DFT results

When the (100) surface plane of V3AgO8 [P21/m] (O termination above V, from the bulk band edges) is calculated with r2SCAN, the ionization potential (IP) is 6.54 eV.

We ran r2SCAN on the (110) surface plane of barium magnesium tetrafluoride [Cmcm] (F termination above Ba, from the bulk band edges) and found that its ionization potential (IP) is 7.41 eV.

We ran r2SCAN+rVV10 on the (001) surface plane of ordered Ba3As1.5P0.5 [P21/c] (half a plane of Ba2As2 termination above 2 Ba, from the bulk band edges) and found that its ionization potential (IP) is 2.70 eV.

When the (100) surface plane of Cr2Bi6O15 [Ccc2] (half a plane of O termination above O, from the bulk band edges) is calculated with HSE06, the ionization potential (IP) is 7.46 eV.